compound & system & method & remark & O 1s BE shift (initial state only) vs. mean O BE of the defect-free film [eV] & initial-state O 1s core-level shift (CLS) from the same atom's binding energy in the pristine structure [eV] \\
\hline
a-InGaZnO$_4$ obtained at a quenching rate of 3 K ps⁻¹ & O atom (bonded to 1 In and 2 Ga; 2.92 Å from the defect) at an O vacancy holding two H (charge +2; as one H on metal and a hydroxyl; the missing O was bonded to 1 In, 1 Ga and 1 Zn; nearest metals In at 2.0 Å, Ga at 2.0 Å, Zn at 2.5 Å, Zn at 2.9 Å and Ga at 2.9 Å) & DFT (r2SCAN) & not checked against measurements; a learned potential made the glass; without the cell's charged background, about 0.2 eV higher per unit of positive charge; with the core hole its sign may differ & 0.37 & 0.12 \\